First-principles data

amorphous InGaZnO4, O atom (of a hydroxyl; neighbours Ga at 1.92 Å (which has 4 O), In at 2.22 Å (6 O); H at 0.975 Å; 0.97 Å from the defect) at interstitial H (charge -1; as a hydroxyl; nearest metals Ga at 2.4 Å, Zn at 2.7 Å, In at 2.7 Å, Ga at 2.9 Å and Ga at 3.0 Å)
functional: r²SCAN ΔSCF
remark: a learned potential made the glass; metals trap two of the electrons, and in HSE06 such forms are almost never as stable as charge +1; includes a lasting rearrangement of the glass; without the cell's charged background, about 0.2 eV higher per unit of positive charge
core-level O 1s binding-energy shift (relative to its element's mean in the defect-free film): 1.52 eV